We ran r²SCAN on a free-standing (110) slab, 1.91 nm thick, of cubic AlOs [Pm-3m] (9-layer slab) and found that its density of states at the Fermi level is 0.757 states/(eV atom).
When Zr solute at the (20-21)[1-210] symmetrical tilt grain boundary in hcp Ru (A = 0.72 nm² per solute) is calculated with PBEsol (remark: the same calculation in r2SCAN missed its lab check), the solute segregation energy to the lowest-energy site from a substitutional site in bulk Ru (negative if bound) is -1.01 eV.
When scandium substituting for zirconium (ScZr) in monoclinic O2Zr [P21/c] (total magnetic moment 1 μB for q = 0 and 0 μB for q = -1) is calculated with HISS (remark: the same atoms are lower as another defect; such values missed their lab check), the effective phonon frequency ħΩ for charge state 0 in the 0/-1 configuration coordinate diagram is 38 meV, the relaxation energy in charge state -1, from the equilibrium geometry of charge state 0 is 1.48 eV, the S (q = -1, from the q = 0 geometry) is 33, the effective phonon frequency ħΩ for charge state -1 in the 0/-1 configuration coordinate diagram is 40 meV and the emission linewidth at 0 K for electron capture by the 0 charge state is 0.61 eV.
When the reaction Ge-H* + SiH(NMe2)3 → Ge-NMe2* + SiH2(NMe2)2 (ligand's swap with surface hydrogen) on Ge(100)-(2×1):H, one H per surface dimer atom (cell cross-section 1.28 nm² parallel to the surface) is calculated with r2SCAN+rVV10, the r(Ge-N), bond formed, in the product geometry is 1.86 angstrom.
When C_Si + H near the Si3N4/Si(001) interface (3.8 Å from interface 1 on the Si side) is calculated with HSE06 (remark: one site in one model), the net spin magnetic moment in charge state +1 is 0.00 Bohr magnetons.
When lithium substituting for molybdenum (LiMo) in alpha-MoTe2 is calculated with r2SCAN+rVV10 with HSE06 band edges (remark: a charge may not be stable), the upper limit of the stable charge-state range is 1 e and the minimum stable charge state is -3 e.
When atomic Cl adsorbed on Ru/Si-terminated CsCl-type RuSi(110) precovered with 16.5 Ru per nm² (0.97 nm² cell) is calculated with optB88-vdW//rev-vdW-DF2 (remark: the same calculation in rev-vdW-DF2 missed its lab check on clean surfaces; the surface itself rearranges; the program warned about an electronic state), the E_ads (negative if bound) is -4.12 eV and the shift in adsorption energy vs. the clean surface (positive if weaker) is -1.13 eV.
We ran HISS on F on O's site in amorphous Ga-Zn oxide (Ga:Zn = 1:2) (at an O site originally bonded to Ga at 1.87 Å, Zn at 1.99 Å, Zn at 2.20 Å, Zn at 2.21 Å) (remark: a learned potential made the glass; not checked against measurements; one site in one model) and found that its Fermi level, counted upwards from the conduction band minimum, at which the ion takes two electrons and parts into a neutral O vacancy and a distant ion (charge +1) is -0.30 eV.